First-principles data

O vacancy near the interface of m-HfO₂(001) on a-SiO₂, 3.4 Å into the monoclinic HfO2 from interface 1, at a site bonded to 3 Hf by TASK (remark: one site in one model; a metastable level in HSE06; a nearby site is lower; a lower state of another sort isn't counted; the same calculation in HSE06 missed its lab check) -> E(+1/0) − Ev, m-HfO₂ 3.78 eV